{"formula": "Fe3Co2Ni", "sg": "Cmmm", "xc": "PBEsol", "longest distance from Fe to its first shell of neighbours [Å]": 3.035}